When the (100) facet of chromatite (calcium chromate) (without spin polarization) is calculated with r2SCAN meta-GGA, the surface energy is 0.4 J/m².